DFT results

* TaW (B2) at tungsten richness 0.2: Quantum ESPRESSO (PBE, unrelaxed) share of {100} facets 17.9 %, mean work function 4.62 eV
* AuCu (B2) at copper richness 0: our DFT code (PBE, five facets) share of {100} facets 2.45 %, share of the leading facets 54.8 %, spread of the work function 86 meV, mean surface stress -0.714 N/m
* L1_2-type compound Al3Ti at a richness in titanium of 0.2: VASP (PBEsol) share of {100} facets 21.4 %, share of the leading facets 70.9 %, mean work function 4.17 eV, mean surface stress 2.15 N/m
* Al3Sc (L12) at Sc richness 0.2: PBE surface energies in the Wulff construction share of {100} facets 31.1 %, share of the leading facets 40.2 %
* NiSi2 (C1) at silicon richness 0.7: our DFT code (PBE, five facets) share of {100} facets 0.195 %, share of the leading facets 57.9 %, spread of the work function 177 meV, mean surface stress 2.00 N/m
* ScCo (B2) at cobalt richness 0.25: our DFT code (PBE, five facets) share of {100} facets 75.3 %, mean work function 3.29 eV, mean surface stress 0.293 N/m
* NbC (B1) at carbon richness 0.5: VASP (PBEsol) share of {100} facets 97.3 %, mean work function 3.81 eV, spread of the work function 116 meV, mean surface stress 4.50 N/m
* AuIn2 (C1) at indium richness 1: PBE surface energies in the Wulff construction share of {100} facets 1.72 %
* ZrC (B1) at carbon richness 0.6: our DFT code (PBE, five facets) share of {100} facets 95.4 %, mean work function 4.10 eV, spread of the work function 76 meV, mean surface stress 2.66 N/m
* PtAl2 (C1) at aluminum richness 0.35: PBE surface energies in the Wulff construction share of {100} facets 0.906 %, share of the leading facets 66.3 %
* L1_2-type compound Zr3Al at a richness in aluminum of 1: VASP (PBEsol) share of {100} facets 39.2 %, spread of the work function 215 meV, mean surface stress 1.60 N/m
* ScIr (B2) at Ir richness 0: our DFT code (PBE, five facets) share of {100} facets 43.0 %, mean work function 3.28 eV, mean surface stress 1.57 N/m
* CuPd (B2) at palladium richness 1: PBE surface energies in the Wulff construction share of {100} facets 8.92 %, share of the leading facets 66.4 %
* TiC (B1) at carbon richness 1: our DFT code (PBE, five facets) share of {100} facets 100 %, mean work function 4.58 eV, spread of the work function 0 meV, mean surface stress 3.69 N/m
* TiRu (B2) at ruthenium richness 1: Quantum ESPRESSO (PBE, unrelaxed) share of {100} facets 11.6 %, share of the leading facets 82.2 %, mean work function 4.53 eV